hybrid DFT (HSE06) gives pyrochlore Lu₂V₂O₇ (space group Fd3̄m) a calculated band gap of 2.1 eV.